DFT results

| Crystal | Symmetry | Functional | ρ [g/cm³] | Formation energy with respect to competing phases [meV per atom] | Cohesive energy per atom [eV atom⁻¹] |
|---|---|---|---|---|---|
| yttrium zinc tantalum nitride (Y2Zn2TaN5) | No. 5 | r2SCAN+rVV10 | 7.84 | -7 | 5.69 |